1. tetragonal Cs2MgSi4Te8 in I-42m: r2SCAN formation energy -0.5 eV per atom
2. cubic NiCuZnSn in F-43m: r2SCAN formation energy 0.0 eV per atom
3. orthorhombic Ba3NiP2 in Pnma: r2SCAN+rVV10 formation energy -0.9 eV per atom
4. orthorhombic BaPd2Se3 in P212121: r2SCAN formation energy -1.0 eV per atom
5. orthorhombic Cd2Cr3IrS8 in Pmma: r2SCAN formation energy -0.9 eV per atom
6. trigonal Ca2Tl3InN in P3m1: r2SCAN+rVV10 formation energy -0.5 eV per atom
7. monoclinic Li12Sn4H in Pm, spin-unpolarized: r2SCAN formation energy -0.4 eV per atom
8. hexagonal Y2AuAlO5 in P-6m2: r2SCAN formation energy -3.0 eV per atom
9. hexagonal LuScPd in P-62m: r2SCAN formation energy -0.6 eV per atom
10. hexagonal LiSr2AsSe in P63/mmc: r2SCAN+rVV10 formation energy -1.7 eV per atom
11. triclinic NiFeTi2O6 in P1: r2SCAN+U formation energy -2.5 eV per atom
12. hexagonal La3Y3IrGa2 in P-62m: PBEsol formation energy -0.5 eV per atom
13. tetragonal TiCoRu2B in P4/mbm: r2SCAN formation energy -0.5 eV per atom
14. rhombohedral CrRhO3 in R-3: r2SCANh formation energy -1.7 eV per atom
15. hexagonal LaInBiN in P63mc: HSE06 formation energy -0.7 eV per atom
16. IrPtSn2 in P-3m1: optB86b-vdW formation energy -0.4 eV per atom